DFT results

formula & space group & theory & remark & alloy formation enthalpy from the Pnma parent compounds SnSCNF and SnSeCNF [meV per atom] \\
\hline
Sn2SeSC2N2F2 & No. 31 & B3LYP & doubtful: it includes the strain energy of another functional's geometry & 0.091 \\
Sn4SeS3C4N4F4 & No. 6 & rev-vdW-DF2 & - & 0.129 \\